Calculated properties

## rhombohedral Ba₃YInS₆ [#167], negative charge carriers (e⁻)
HSE06 with spin–orbit coupling results
Seebeck coefficient α for a doping density of 1e+21/cm³ at 300 K: -72 μV K⁻¹

## monoclinic Y₂Pt₂Ga₃ [#12]
DFT (r2SCAN) results
principal EFG component Vzz at the Pt site: 7.97 ×10²¹ V/m²
Pt quadrupolar asymmetry parameter ηQ: 0.51

## monoclinic Sr₅Au₂Bi₅ [#12]
r2SCAN+rVV10 results
principal EFG component Vzz at the Au site: 32.2 ×10²¹ V/m²
Au quadrupolar asymmetry parameter ηQ: 0.14
Au quadrupolar coupling magnitude: 426 MHz
highest pure quadrupole resonance frequency of gold: 214 MHz

## orthorhombic K₂BaHgBi₂ [#26]
r2SCAN+rVV10 results
principal EFG component Vzz at the Hg site: -9.44 ×10²¹ V/m²
Hg quadrupolar asymmetry parameter ηQ: 0.92

## orthorhombic Cu₂SiTe₂Se [#36]
GW (G0W0 from r2SCAN) results
calculated bandgap: 1.08 eV

## Mg2MnCr3S8 [R-3m]
r2SCAN with spin–orbit coupling results
anisotropy constant K: 0.0067 MJ/m³
MAE: 0.0028 meV per magnetic atom
μ₀H_a: 0.030 T
magnetic hardness parameter κ: 0.16
upper bound on (BH)_max: 13 kJ/m³

## cubic MgRh₃C [#221]
DFT (r2SCAN) results
lowest plasmon energy: 14.04 eV

## orthorhombic ScMnGa₄ [#51]
DFT (r2SCAN) results
highest spin moment in any atom-centred sphere: 3.59 Bohr magnetons

## β-Ga₂O₃ (001) with a CuSe₂ overlayer
DFT (r2SCAN) results
interfacial energy γ: 1.37 J/m²

## tetragonal Mg₂TeS [#122], negative charge carriers (e⁻)
HSE06 with spin–orbit coupling results
Seebeck coefficient α for a doping density of 1e+18/cm³ at 900 K: -516 μV K⁻¹
Seebeck coefficient α for a doping density of 1e+19/cm³ at 900 K: -327 μV K⁻¹
Seebeck coefficient α for a doping density of 1e+20/cm³ at 900 K: -186 μV K⁻¹

## monoclinic FeSb₂Se₄ [#12]
DFT (r2SCAN) results
T_MFA: 121 K

## IrZr/amorphous SiO₂ gate stack
DFT (r2SCAN) results
remark: a learned potential made the glass
unrelaxed work of adhesion: 1.849 J/m²